DFT results

formula	symmetry	theory	electron density of states mass [m_e]	effective density of conduction states at 300 K [per cm³]	distance to the next conduction band [eV]	hole mass [m_e]	hole density of states mass [m_e]	effective density of valence states at 300 K [per cm³]
Ra2ZnF6	I4/mmm	r2SCAN	0.49	8.5e+18	2.03	5.1	8.9	6.6e+20